First-principles data

| Formula | Symmetry | Case | Functional | Remark | Result |
|---|---|---|---|---|---|
| In(CH₃)₃ + NH₂ → In(CH₂)(CH₃)₂ + NH₃ (abstraction, gas phase) | - | - | transition-state theory with Eckart tunneling on ωB97M-V//ωB97X-D3(BJ) | - | log10 of the reaction efficiency k/k_coll at 100 °C in the high-pressure limit -7.3; log10 of the reaction efficiency k/k_coll at 200 °C in the high-pressure limit -6.8; log10 of the reaction efficiency k/k_coll at 300 °C in the high-pressure limit -6.5; log10 of the reaction efficiency k/k_coll at 400 °C in the high-pressure limit -6.1 |
| beta-gallium(III) oxide | #12 | substitutional Ti impurity at the Ga site paired with a substitutional Zn impurity at the Ga site (Ti_Ga–Zn_Ga), lowest formation energy configuration for each q | HSE06 | the supercell may bias an open shell's anisotropy; its two charges lie on unlike sites or axes; not checked against measurements | ε(+1/0) − E_VBM at ΔV/V = -1.5% (hydrostatic) 0.610 eV; ε(+1/0) − E_VBM at ΔV/V = +1.5% (hydrostatic) 0.625 eV; Fermi level above E_V at which the stable charge state changes between +1 and 0, with -2% biaxial strain in the (001) plane 0.553 eV; Fermi level above E_V at which the stable charge state changes between +1 and 0, with +2% biaxial strain in the (001) plane 0.614 eV; Fermi level above E_V at which the stable charge state changes between +1 and 0, at -1% strain under uniaxial stress along [100] 0.581 eV; Fermi level above E_V at which the stable charge state changes between +1 and 0, at +1% strain under uniaxial stress along [100] 0.654 eV |
| Mo | Im-3m | (210) surface, 15.5 Å slab, relaxed in the 1×1 cell, cut between atomic planes 0.70 Å apart, for the outermost Mo atom | r2SCAN | r2SCAN probably overstates the clean faces' magnetism | atomic displacement along the outward surface normal from the bulk-truncated position -0.21 angstrom; lateral displacement relative to the bulk-terminated position 0.12 angstrom; Bader charge -0.13 e; nearest-neighbor Mo-Mo distance 2.562 angstrom |
| Pd₂Si (palladium silicide) | #189 | Fe₂P prototype, [0001] tensile loading, all other stresses zero | PBEsol | not checked against measurements; in r2SCAN an instability sets in before the peak | engineering strain corresponding to the ideal tensile strength 45 % |
| Si (001) (2×1 phase, H-capped elsewhere) | - | band of the Si-H stretch of SiH bonded to three Si (one mode per cell) at the reacting site after the step H2O(g) → OH* + H* (at the two atoms of one dimer (bare Si and bare Ge)), lateral cell size 2.4 nm² | rev-vdW-DF2 | the product may have lower forms | average length of the bonds undergoing the stretching vibration 1.509 angstrom |
| a-InGaZnO (In:Ga:Zn = 1:4:1) | - | Ga atom (bonded to 5 O; 3.44 Å from the defect) at an O vacancy (charge +2; the missing O was bonded to 1 In and 2 Ga; nearest metals Ga at 2.6 Å, In at 2.6 Å, Ga at 2.8 Å, Ga at 3.0 Å and Ga at 3.2 Å) | r2SCAN | not checked against measurements; a learned potential made the glass; without the cell's charged background, about 0.2 eV higher per unit of positive charge; with the core hole its sign may differ | initial-state Ga 1s core-level binding energy shift relative to the Ga average in the defect-free film -0.20 eV; Ga 1s binding energy shift in the initial-state approximation, relative to the same atom without the defect 0.16 eV |
| HfSiO₄ (hafnium orthosilicate) | #141 | substitutional Ni impurity at the Hf site (Ni_Hf), charge -1, spin 3/2, about Cs symmetry, nucleus: Ni with 6 O at 1.99 to 2.13 Å, part of the defect and with the most spin | PBEsol on HSE06 geometries | - | N↑ − N↓ in the atom's Voronoi cell 1.945 electrons |
| reaction AlH(CH3)2* → Al(CH3)2* + H* on Al-terminated θ-CuAl2(001) precovered with 1.1 iPr-amd per nm² | - | 1.83 nm² cell, iPr-amd: N,N'-diisopropylacetamidinate | harmonic transition-state theory on RPBE//rev-vdW-DF2 | - | log10(k_1/s⁻¹), forward step, T = 200 °C 9.2; log10(k_1/s⁻¹), forward step, T = 300 °C 9.9; log10(k_1/s⁻¹), forward step, T = 400 °C 10.4; log₁₀(k_−1/s⁻¹), reverse step, per site with θ = 1 for each reacting adsorbate, T = 300 °C 12.0; log10 of the probability of reaction per impinging gas molecule at 300 °C, provided the layer does not block it -3.3 |